Simulation summary

Within evGW0@r2SCAN, monoclinic Na2Se5 (C2/m) (+0.75% shear deformation between [001] and [010]) is found to have an onset of strong absorption (10 per μm) of 2.134 eV, a reflectance at 589 nm of 35.35 %, a refractive index at 589 nm of 3.882, an extinction coefficient at 589 nm of 0.430, a refractive index at 193 nm of 1.469 and an extinction coefficient at 193 nm of 1.480.
BaBe2ZnB2O6F2 (P-3) (at 8 GPa) was studied in PBEsol (remark: doubtful), where its hole mass (harmonic mean over directions) equals 2.192 m_e.
tetragonal SrPdS (I41md) was studied in r2SCAN (remark: doubtful), where its hole mass (harmonic mean over directions) equals 0.614 m_e.
Within r2SCAN, monoclinic ordered HfV3Si0.5Ge1.5 (C2) is found to have a volume of 15.1 Å³ per atom.
cubic TiTe2 (Pa-3) was studied in LDA (VWN) (remark: doubtful: the result may owe much to the strain of another method's geometry), where its largest spin moment on one atom equals 0.616 μB.
tetragonal Sc2OsAu (P4/mmm) was studied in HSE06, where its bulk modulus equals 133 GPa.
Within r2SCAN, CrCoFe6 (I4/mmm) (remark: doubtful) is found to have a lowest optical phonon at the zone centre (negative if imaginary) of 188.6 cm⁻¹.
Within HSE06+D3(BJ), monoclinic ordered Nb0.5Ta0.5S1.75Te0.25 (Pm) (lattice fixed to that of Nb2Re2S7Te) is found to have a density of states within about 0.4 eV of the Fermi level of 0.427 states/eV per atom.
monoclinic Mo3S4Se2 (Cm) (biaxially strained by -1.5% in the (001) plane) was studied in rev-vdW-DF2, where its hole mass (harmonic mean over directions) equals 0.821 m_e, its energy relative to the unstrained cell equals 3.768 meV/atom and its mean in-plane stress, positive in tension equals -2.088 GPa.
Within r2SCAN, cubic BaNbS3 (Pm-3m) (biaxially strained by +0.5% in the (001) plane) is found to have a density of states within about 0.2 eV of the Fermi level of 0.282 states/eV per atom, an energy relative to the unstrained cell of 0.551 meV/atom and a mean in-plane stress, positive in tension of 0.800 GPa.
TeBr3 (Cm) was studied in r2SCAN+D3(BJ), where its volume equals 34.3 Å³ per atom.
trigonal Ti2W2Cu3 (P3m1) was studied in r2SCAN, where its calculated band gap equals 0.00 eV.
orthorhombic KAgO2 (Pmmm) (biaxially strained by -3% in the (001) plane) was studied in PET-MAD-S 1.6 (machine-learned potential), where its energy relative to the unstrained cell equals 12.72 meV/atom and its mean in-plane stress, positive in tension equals -4.565 GPa.
monoclinic C5FeO5 (C2/c) (biaxially strained by +1.2% in the (100) plane) was studied in r2SCAN+rVV10, where its mean electron mass equals 3.84 electron masses.
rhombohedral SiI3 (R-3) was studied in TASK, where its hole mass (harmonic mean over directions) equals 1.815 m_e.
orthorhombic WCuAl (Imma) was studied in EAM (force field), where its lowest optical phonon at the zone centre (negative if imaginary) equals 47.63 cm⁻¹.